KNaPaTe3 (P21/m)
functional: r2SCAN+rVV10 shifted to the HSE06 gap
calculated energy difference ΔE (absorption onset minus band gap): 0.19 eV
optical absorption edge at 10 μm⁻¹ (direct transitions only): 3.31 eV
linear absorption coefficient (direct transitions, 589 nm): 0.74 per μm
ideal solar cell efficiency for a 0.5 μm thick absorber with direct absorption only: 14.6 %